Calculated properties

Within vdW-DF3-opt1, the (11-20) facet of In3Te2 in R-3m (4.3 Å thick film) (remark: doubtful) is found to have a density of states within about 0.2 eV of the Fermi level of 0.281 states/eV per atom.
Within rMS-RPBEl, the (100) facet of Pb2FeTaO6 (lead iron tantalate) in I4/m (11.2 Å thick film) (remark: not the ground state) is found to have an electron affinity of 4.19 eV.
Within DFT (r2SCAN), the (100) facet of Zr2Co2Au in P4/mbm (3.4 Å thick film) is found to have a surface energy of 1.78 J/m2.
Within hybrid DFT (HSE06), nitrogen-site carbon (next to 3 Hf, 1 Sc and 2 Zr) in ScHf2ZrN4 in P2/m (1 out of 16) is found to have a substitution energy of 1.32 eV.
Na2AgSbBr6 in R3 was studied in r2SCAN50, where its calculated widest gap near the Fermi level equals 5.083 eV and its calculated gap between filled and empty levels equals 5.083 eV.
Within HSEsol, a film, in (100) orientation, of Pd8Au3 (~8 Å thick ({510} of the parent cubic lattice)) is found to have a density of states within about 0.2 eV of the Fermi level of 0.699 states/eV per atom.
Within DFT (r2SCAN), Ga substituting for Si (3-fold site) in ScRhNiSi3 in C2/m (1 in 24) is found to have a density of states within about 0.4 eV of the Fermi level of 0.349 states/eV per atom.
Within r2SCAN+rVV10, manganese-site cobalt (next to 6 Al and 6 Mn) in rhombohedral Mn5Al8 (1 out of 10) is found to have a density of states within about 0.4 eV of the Fermi level of 0.493 states/eV per atom, a spin polarisation near the Fermi level of -25.67 %, a net spin moment of the cell of 26.4 μB and a largest spin moment on one atom of 3.393 μB.
Sulfur-site oxygen in tetragonal Cu3AsS4 (1 out of 16) was studied in r2SCAN+D3(BJ)-ATM (remark: doubtful: it includes the strain energy of another functional's geometry), where its substitution energy equals -0.47 eV.
Within DFT-LDA, magnesium-site lithium (13-fold site) in Mg6YAg4 in P-6m2 (1 out of 18) (remark: doubtful: it includes the strain energy of another functional's geometry) is found to have a substitution energy of 0.13 eV.
Hf2V2SiGe in Cmcm was studied in MACE-MPA-0 (machine-learned potential), where its volume equals 16.3 Å³/atom.
Within DFT (r2SCAN), Sr substituting for Y in rock-salt YN in Fm-3m (12.5% Sr) is found to have a lattice constant a of 4.940 Å, a mean distance from the doped site to its 6 nearest neighbours of 2.555 Å and a change in volume per atom of 2.749 %.